Calculated properties

Calculations on F_O in a-InGaZnO₄ (cooling rate 3 K/ps) (3-fold O site, pre-defect bonds to Ga of 1.89/1.89/1.92 Å) with DD-PBE0 (remark: a learned potential made the glass; not checked against measurements; one site in one model; includes a lasting rearrangement of the glass) yield an energy change on filling the oxygen vacancy from ½F₂ (charge 0 before and +1 after, Fermi level at the conduction band edge, negative if favourable) of -4.33 eV and an energy change on filling the oxygen vacancy from ½F₂ (charge +2 before and +1 after, Fermi level at the conduction band edge, negative if favourable) of -3.53 eV.